Computed values

Calculations on one impact of a neutral 35 eV Ar atom on non-crystalline SiO2 with F, in reconstructed form (normal incidence, aimed 0.1 Å from the highest Si atom, on a line passing 0.89 Å from an F 0.8 Å above the top and 0.10 Å from an Si 0.4 Å below the top, slab at 0 K, depths below the host's highest atom, negative above it) with r²SCAN molecular dynamics (remark: one trajectory, not a mean; a learned potential made the glass) yield a total kinetic energy of the slab atoms after 1 fs of 0.00 eV, a total kinetic energy of the slab atoms after 6 fs of 0.00 eV, a total kinetic energy of the slab atoms after 11 fs of 0.04 eV, a total kinetic energy of the slab atoms after 16.4 fs of 1.91 eV, a total kinetic energy of the slab atoms after 17.5 fs of 3.43 eV and a total kinetic energy of the slab atoms after 23.9 fs of 14.26 eV. With r²SCAN molecular dynamics, we obtain for one impact of a neutral 25 eV Ne atom on Cl-Si(100)(2×1) with one Si-Cl bond on each dimer atom (impinging along the normal, aimed 0.1 Å from the highest Si, with the line 0.75 Å from an Cl atom 1.9 Å over the top and 0.10 Å from an Si atom in the top level, surface at 0 K, depths below the host's highest atom (above it negative)) (remark: one trajectory, not a mean) a total kinetic energy of the slab atoms after 202.9 fs of 7.58 eV and a total kinetic energy of the slab atoms after 496.9 fs of 5.82 eV. Calculations on one impact of a neutral 25 eV Ar atom on β-Si3N4(0001) with 6.0 F and 6.0 NH per nm² (incident along the normal, on a line that passes 0.15 Å from H 0.7 Å above the top and 0.52 Å from N 0.2 Å below the top, slab at 0 K, depths below the host's highest atom, negative above it) with r²SCAN molecular dynamics (remark: one trajectory, not a mean) yield a total kinetic energy of the slab atoms after 40.6 fs of 7.47 eV, a total kinetic energy of the slab atoms after 74 fs of 5.05 eV, a total kinetic energy of the slab atoms after 102.5 fs of 5.41 eV, a total kinetic energy of the slab atoms after 123.4 fs of 6.54 eV, a total kinetic energy of the slab atoms after 161 fs of 6.85 eV and a total kinetic energy of the slab atoms after 178.7 fs of 6.63 eV.